{"compound": "ScNi", "space_group": "Pm3̄m, cubic", "system": "at a pressure of 8 GPa", "method": "DFT-PBEsol", "density of states within about 0.2 eV of the Fermi energy [states/eV per atom]": 0.610, "average vF [10⁵ m/s]": 6.362, "Hill shear modulus [GPa]": 57.17, "VRH-averaged elastic modulus E [GPa]": 152.2, "elastic constant C11 [GPa]": 218.0, "elastic constant C12 [GPa]": 116.7}
{"compound": "hcp magnesium", "space_group": "P6₃/mmc, hexagonal", "method": "revPBE", "density of states within about 0.2 eV of the Fermi energy [states/eV per atom]": 0.436}
{"compound": "ZrW₃N₄", "space_group": "Pm3̄m, cubic", "method": "DFT-PBEsol", "remark": "doubtful", "density of states within about 0.2 eV of the Fermi energy [states/eV per atom]": 0.549}
{"compound": "tr3-calcium disilicide", "system": "at a pressure of 4 GPa", "method": "DFT-PBE", "density of states within about 0.2 eV of the Fermi energy [states/eV per atom]": 0.234, "average vF [10⁵ m/s]": 4.024}
{"compound": "LiIrAl2", "space_group": "Fm-3m", "method": "DFT (LDA)", "density of states within about 0.2 eV of the Fermi energy [states/eV per atom]": 0.382, "average vF [10⁵ m/s]": 7.871}
{"compound": "L12 Ni₃Ge", "space_group": "Pm3̄m, cubic", "method": "WC", "remark": "doubtful: the average over energy may be far from the value at the Fermi level itself, and can even change the other way", "density of states within about 0.2 eV of the Fermi energy [states/eV per atom]": 0.588, "average vF [10⁵ m/s]": 1.449}
{"compound": "AlRu", "space_group": "P6₃/mmc, hexagonal", "method": "LDA (VWN)", "density of states within about 0.2 eV of the Fermi energy [states/eV per atom]": 0.557, "average vF [10⁵ m/s]": 5.714}
{"compound": "gold", "space_group": "I4/mmm, tetragonal", "measured": "Au (Fm-3m): plasma energy = 8.7 eV, plasma energy = 8.89 eV (Drude fit to optical data); Au (phase not stated): plasma energy = 9.03 eV (Drude parameter)", "method": "WC", "density of states within about 0.2 eV of the Fermi energy [states/eV per atom]": 0.284, "average vF [10⁵ m/s]": 13.44, "direction-averaged Drude plasma frequency [eV]": 8.927, "basal-plane Drude plasma energy ħω_p [eV]": 8.939, "intraband plasma energy for polarisation parallel to the c axis [eV]": 8.904, "direction-averaged resistivity scaling figure of merit (ρ0λ) [10⁻¹⁶ Ω m²]": 8.398}
{"compound": "In₂BAsSb₂", "space_group": "I4̄m2, tetragonal", "method": "DFT-r2SCAN", "density of states within about 0.2 eV of the Fermi energy [states/eV per atom]": 0.058}
{"compound": "Ta₃Mo", "space_group": "P4/mmm, tetragonal", "method": "DFT-PBEsol", "density of states within about 0.2 eV of the Fermi energy [states/eV per atom]": 1.102, "average vF [10⁵ m/s]": 5.482, "Hill shear modulus [GPa]": 59.86, "VRH-averaged elastic modulus E [GPa]": 164.9, "elastic constant C11 [GPa]": 300.6, "elastic constant C12 [GPa]": 193.1}
{"compound": "Ta₂NbCN₂", "space_group": "P6̄m2, hexagonal", "method": "DFT-PBEsol", "density of states within about 0.2 eV of the Fermi energy [states/eV per atom]": 0.395, "Hill shear modulus [GPa]": 217.8, "VRH-averaged elastic modulus E [GPa]": 536.6, "elastic constant C11 [GPa]": 606.9, "elastic constant C12 [GPa]": 208.2, "elastic constant C13 [GPa]": 137.3}
{"compound": "B11 ZrAg", "space_group": "P4/nmm, tetragonal", "method": "DFT-PBEsol", "density of states within about 0.2 eV of the Fermi energy [states/eV per atom]": 0.562, "average vF [10⁵ m/s]": 4.781, "direction-averaged Drude plasma frequency [eV]": 4.625, "basal-plane Drude plasma energy ħω_p [eV]": 4.742, "intraband plasma energy for polarisation parallel to the c axis [eV]": 4.380, "direction-averaged resistivity scaling figure of merit (ρ0λ) [10⁻¹⁶ Ω m²]": 12.57}
{"compound": "InZnSb", "space_group": "P4/nmm, tetragonal", "method": "DFT-PBEsol", "density of states within about 0.2 eV of the Fermi energy [states/eV per atom]": 0.358, "direction-averaged Drude plasma frequency [eV]": 5.785, "basal-plane Drude plasma energy ħω_p [eV]": 6.478, "intraband plasma energy for polarisation parallel to the c axis [eV]": 4.056, "direction-averaged resistivity scaling figure of merit (ρ0λ) [10⁻¹⁶ Ω m²]": 14.44, "in-plane ρλ product [10⁻¹⁶ Ω m²]": 11.72}
{"compound": "TiMoZrC", "space_group": "P6₃mc, hexagonal", "method": "DFT (LDA)", "density of states within about 0.2 eV of the Fermi energy [states/eV per atom]": 1.135}
{"compound": "Heusler TiNi2Ga", "space_group": "Fm-3m", "method": "DFT-PBEsol", "density of states within about 0.2 eV of the Fermi energy [states/eV per atom]": 0.828, "average vF [10⁵ m/s]": 2.900, "Hill shear modulus [GPa]": 58.68, "VRH-averaged elastic modulus E [GPa]": 159.3, "elastic constant C11 [GPa]": 219.1, "elastic constant C12 [GPa]": 169.5}
{"compound": "SrCuP", "space_group": "P6₃/mmc, hexagonal", "system": "using the CaCuP cell parameters", "method": "PW91", "remark": "doubtful", "density of states within about 0.2 eV of the Fermi energy [states/eV per atom]": 0.056}
{"compound": "AlB2-type scandium diboride", "system": "shear strain of +4.5% between the [112̄0] and [0001] directions", "method": "DFT-PBE", "density of states within about 0.2 eV of the Fermi energy [states/eV per atom]": 0.304, "average vF [10⁵ m/s]": 6.006}
{"compound": "Al₃S₂", "space_group": "R32, rhombohedral", "method": "DFT-PBEsol", "density of states within about 0.2 eV of the Fermi energy [states/eV per atom]": 0.374, "elastic constant C11 [GPa]": 55.38, "elastic constant C12 [GPa]": 66.63, "elastic constant C13 [GPa]": 13.94, "elastic constant C33 [GPa]": 89.36, "elastic constant C44 [GPa]": -1.89}
{"compound": "ε-titanium hydride", "system": "at a pressure of 9 GPa", "method": "r2SCAN+rVV10", "density of states within about 0.2 eV of the Fermi energy [states/eV per atom]": 0.272}
{"compound": "Ti2CuAl", "space_group": "I4/mmm", "method": "r2SCAN+SOC", "density of states within about 0.2 eV of the Fermi energy [states/eV per atom]": 1.090, "average vF [10⁵ m/s]": 3.222}
{"compound": "CaCd", "space_group": "Pm3̄m, cubic", "system": "using the SrCd cell parameters", "method": "DFT-PBEsol", "density of states within about 0.2 eV of the Fermi energy [states/eV per atom]": 0.765, "average vF [10⁵ m/s]": 6.421, "Hill shear modulus [GPa]": 14.61, "VRH-averaged elastic modulus E [GPa]": 33.80, "elastic constant C11 [GPa]": 29.69, "elastic constant C12 [GPa]": 9.74}
{"compound": "Pt₇Li", "space_group": "Fm3̄m, cubic", "system": "using the Pt₇Cu cell parameters", "method": "DFT (LDA)", "density of states within about 0.2 eV of the Fermi energy [states/eV per atom]": 1.069}
{"compound": "gamma titanium aluminide", "system": "(001) biaxial strain, ε∥ = +3%, ε⊥ = 0", "method": "DFT-PBEsol", "density of states within about 0.2 eV of the Fermi energy [states/eV per atom]": 0.945, "average vF [10⁵ m/s]": 3.599, "direction-averaged Drude plasma frequency [eV]": 4.684, "basal-plane Drude plasma energy ħω_p [eV]": 4.844, "intraband plasma energy for polarisation parallel to the c axis [eV]": 4.346, "direction-averaged resistivity scaling figure of merit (ρ0λ) [10⁻¹⁶ Ω m²]": 9.107}
{"compound": "osmium", "space_group": "P6₃/mmc, hexagonal", "method": "DFT-PBEsol", "density of states within about 0.2 eV of the Fermi energy [states/eV per atom]": 0.572, "average vF [10⁵ m/s]": 7.990, "direction-averaged Drude plasma frequency [eV]": 8.577, "basal-plane Drude plasma energy ħω_p [eV]": 8.079, "intraband plasma energy for polarisation parallel to the c axis [eV]": 9.496, "direction-averaged resistivity scaling figure of merit (ρ0λ) [10⁻¹⁶ Ω m²]": 5.506}